Computed values

[HSE06] α-arsenic tritelluride, W incorporated on the As sublattice (W_As) (6-fold site), 1 of 12 replaced (remark: doubtful: it includes the strain energy of another functional's geometry): energy of substitution = 0.71 eV
[MACE-MPA-0 (machine-learned potential)] Rh₂NiGa₃ [P4/mmm], neutral Rh-on-Ni antisite (Rh_Ni), 24-atom host supercell, chemical potentials taken from the elemental phases: formation enthalpy = -0.59 eV
[PBEsol] Pb₃SSe₂ [P3̄m1], (112̄0)-oriented surface, film thickness 6.4 Å: surface energy per unit area = 0.60 J/m^2
[HSE06] WPt2 [Immm]: calculated bandgap energy = 0.00 eV
[r2SCAN] AlSnS₂ [R3̄m]: unit cell dimension a = 3.471 angstrom, c = 24.30 angstrom
[r2SCAN+rVV10] Y5Ge3O [P63/mcm], S substituting for O, 1 in 4: density of electronic states g(E) within roughly 0.4 eV on either side of the Fermi level = 0.406 states/eV per atom
[rMS-RPBEl] D022 VAl3 [I4/mmm]: density of electronic states g(E) within roughly 0.4 eV on either side of the Fermi level = 0.261 states/eV per atom
[PET-OMAD-S (machine-learned potential)] CaLaPd₂As₂ [P3̄m1], neutral Pd vacancy (V_Pd), 24-atom host supercell, chemical potentials taken from the elemental phases: formation enthalpy = 1.05 eV
[LDA] Na₅LiBi₂O₈ [Cmmm] (remark: doubtful: it includes the strain energy of another functional's geometry): formation enthalpy = -1.60 eV/atom
[HISS] NiBiSe [P2₁3], (001)-oriented surface, film thickness 12.3 Å: calculated bandgap energy = 0.00 eV
[HSE06] Ni12CrGe5 [P-62m], middle pair (remark: doubtful: it includes the strain energy of another functional's geometry): pair binding energy (negative = bound) = 0.419 eV
[vdW-DF-cx] HfCrP [Pnma], (001)-oriented surface, film thickness 11.2 Å: vacuum work function = 3.67 eV
[HSE06] barium cadmium pyrophosphate [P1̄], neutral P-on-Cd antisite (P_Cd), 44-atom simulation cell: mean outward displacement of first-shell atoms from the defect site = 0.098 angstrom, largest host-atom relaxation distance = 0.460 angstrom
[PBE0] Al2PAs [R3m]: calculated maximum bandgap in the neighbourhood of the Fermi energy = 2.690 eV, calculated energy separation between the highest filled and lowest empty states = 2.690 eV
[MS1] ZnAlGaSe₂S₂ [P222]: calculated bandgap energy = 2.18 eV
[r2SCAN+SOC] Ag2ZnGeS4 [Pmn21], Cd substituting for Zn, 1 in 4 (remark: doubtful: it includes the strain energy of another functional's geometry): energy of substitution = 0.27 eV
[HSE06] ordered K₀.₂Na₀.₈I [Immm]: unit cell dimension a = 4.653 angstrom, lattice constant b = 6.692 angstrom, c = 23.44 angstrom
[r2SCAN] BaSnOsO₆ [C2]: density of electronic states g(E) within roughly 0.4 eV on either side of the Fermi level = 0.678 states/eV per atom
[HSE03+SOC] Cs₂NaVO₄ [P2₁/m]: calculated Eg^dir = 5.396 eV
[PBEsol] Ba₂BiI [R3̄m]: effective mass of electrons = 0.35 m0
[HSE06] InGa₅P₃As₃ [Pmm2], neutral As-on-Ga antisite (As_Ga) (next to 4 As), 24-atom simulation cell: calculated maximum bandgap in the neighbourhood of the Fermi energy = 0.443 eV, calculated energy separation between the highest filled and lowest empty states = 0.443 eV
[PBEsol] Ca₃Ga₃Si [P1̄], neutral Ga vacancy (V_Ga) (next to 2 Ga), 28-atom simulation cell: density of electronic states g(E) within roughly 0.4 eV on either side of the Fermi level = 0.549 states/eV per atom
[PBEsol] orthorhombic gadolinium aluminate: largest local spin magnetic moment μ_spin = 6.864 μB; vs experiment: ordered moment = 6.1 μB (for Gd, below 0.83 of the Néel temperature, neutron diffraction)
[PBEsol] lithium cyanamide [I4/mmm], (100)-oriented surface, film thickness 7.3 Å: electron affinity χ = 1.35 eV